Calculated properties

We ran DFT-r2SCAN on Si on Al's site near the interface of amorphous Al2O3 on amorphous SiO2 (4.9 Å into the amorphous Al2O3 from interface 2, at a site bonded to 5 O) (remark: one site in one model; the glass itself may hold the carrier; includes a wider rearrangement of the stack; not converged with the cell's size; the same calculation in HSE06 missed its lab check) and found that its (+1/-1) charge transition level above the VBM of amorphous Al2O3 is 3.99 eV.